Simulation summary

4H-SiC (P63mc), O–Si complex (O_i–Si_C), 4H polytype, charge -1, spin 1/2, on the hexagonal site of C, about Cs symmetry, nucleus: Si with 4 C at 1.88 to 1.89 Å, 4.89 Å from the atom with the most spin
functional: r2SCAN on HSE06 geometries
remark: this charge is never the stable one; the isotropic part lacks core polarization
isotropic ²⁹Si hyperfine coupling a: -28.5 MHz
axial ²⁹Si hyperfine coupling b (A∥ = a + 2b): -2.38 MHz

Si, S–As complex (SSi–AsSi), charge 0, spin 1/2, about Cs symmetry, nucleus: Si with 4 Si at 2.36 to 2.37 Å, 5.88 Å from the atom with the most spin, mean of 2 alike
functional: DFT-HSE06
remark: the cell is far too small for this state; the isotropic part lacks core polarization
isotropic ²⁹Si hyperfine coupling a: -20.3 MHz
axial ²⁹Si hyperfine coupling b (A∥ = a + 2b): -0.48 MHz

beta-Si3N4, Si–Si complex (SiN–SiN), charge -1, spin 1/2, on the N site with 3 Si at a mean 1.73 Å and the N site with 3 Si at a mean 1.73 Å, about C1 symmetry, nucleus: Si with 4 Si at 2.17 to 2.25 Å, part of the defect, 3.31 Å from the atom with the most spin
functional: PBEsol on HSE06 geometries
remark: this charge is never the stable one; the isotropic part lacks core polarization
isotropic ²⁹Si hyperfine coupling a: 2.68 MHz
axial ²⁹Si hyperfine coupling b (A∥ = a + 2b): -0.37 MHz